Task: estimate the r²SCAN result for a Te_Se^× center in Pb2CdSe2Te in Immm, No. 71 (30-atom cell).
Answer: average outward relaxation of the first-neighbor shell around the defect 0.103 Å and maximum host-atom displacement 0.123 Å